First-principles data

r²SCAN gives a neutral In-on-Pt antisite in Y2Pt2In3 [C2/m] (28-atom cell) a density of states N(E) averaged over approximately EF ± 0.4 eV of 0.523 states/eV per atom.
PBEsol gives a neutral O interstitial in hexagonal WNbTiN3 [P-6] (36-atom cell) a density of states N(E) averaged over approximately EF ± 0.4 eV of 0.117 states/eV per atom.